First-principles data

According to r2SCAN meta-GGA, the (100) surface of NiIr (space group C2/m) (ending in NiIr over NiIr) has an E$_{surf}$ of 2.47 J/m2. At the r2SCAN with HSE06 band edges level, a vacancy on the silicon sublattice in orthorhombic barium disilicide (growth environment most conducive to this defect, lattice site 4c (0.41, 0.25, 0.59)) shows a formation energy (E$_F$ = E$_g$/2) of 0.95 eV.